DFT results

[ωB97M-V/C-PCM//B3LYP-D4] aqueous oxidation of the Ge-H bond of GeH2(GeH3)-H (a cluster model of germanium) by peracetic acid with HF, one-step oxidation mechanism, with 3 additional explicit waters, etchant as a preformed complex at 1 M (remark: this method missed its lab check; the change with temperature is unreliable; B3LYP-D4 and ωB97M-V disagree, so the saddle may be misplaced; probably too high, as this functional overestimates saddles with a long O-O bond; ωB97M-V's barriers for Ge and SiGe are far above those from measured etch rates): log10 of the pseudo-first-order Eyring rate constant per bond in s⁻¹ at 80 °C and 1 mol/L preassociated etchant = -9.7
[r2SCAN+rVV10] OH-terminated α-cristobalite SiO2(101) with 4.9 single Si-OH groups per nm², band of the antisymmetric C-H stretch of CH3 bonded to N (the 3rd highest in wavenumber of 3 such; one mode per cell) at the reacting site after the step Hf-O-H* + SiH(NMe2)3 → Hf-O-SiH(NMe2)2* + HNMe2 (earlier: HfCl4 binds at O-H and loses Cl as HCl, then H2O replaces the grafted group's Cl with OH, releasing HCl (three times)), in-plane cell area of 1.6 nm² (remark: not checked against measurements; the product may have lower forms): integrated IR absorption intensity per cell, polarised along the surface normal = 0.3 km/mol
[LAK on r2SCAN geometries] amorphous In-Ga-O with In:Ga = 3:1, O atom (bonded to 3 In and 1 Ga at 2.02 to 2.64 Å), pristine, quenched model 5 (remark: such values missed their lab check; a learned potential made the glass): NQCC C_Q for ¹⁷O = 2.43 MHz
[r2SCAN-D4/SMD//B3LYP-D4] oxidative attack of H2SO5 in water on the Si–Si bond of SiF2-Si at a (100)-type edge of the hydrogen-terminated Si10 cage model of silicon, 3 extra explicit H2O, preassociated etchant at 1 mol/L, multistep oxidation (remark: this method missed its lab check): ΔG(separated reactants → reactant complex) at 25 °C = 36.5 kJ/mol, Gibbs energy of activation for TS1 measured from the separated reactants (Si-O formation and H transfer, 25 °C) = 69.1 kJ/mol, ΔG of the adduct intermediate with respect to the separate reactants at 25 °C = 58.5 kJ/mol, G(TS2) − G(separated reactants) for Si–O bond making, Si–Si and O–O bond breaking and H transfer at 25 °C = 54.8 kJ/mol, G(product complex) − G(separated reactants) at 25 °C = -482.3 kJ/mol